DFT results

formula & case & functional & remark & result \\
\hline
Ge dangling bond (backed by two Ge and one O) with added O near the interface of GeO2 on Ge(001) & 0.8 Å into the Ge from interface 1 & HSE06 & one site in one model; the passivant also bonds to other atoms; this method missed its lab check & a$_{iso}$ (73Ge, atom with the most spin, q = 0) -297.7 MHz \\
vacancy on the Ge site near the interface of SiO$_{2}$ and relaxed Si$_{0.25}$Ge$_{0.75}$ (001) & 9.0 Å into the Si0.25Ge0.75 from interface 2, at a site bonded to 3 Ge + 1 Si & HSE06 & one site in one model; this method missed its lab check & a$_{iso}$ (73Ge, atom with the most spin, q = +1) -142.8 MHz \\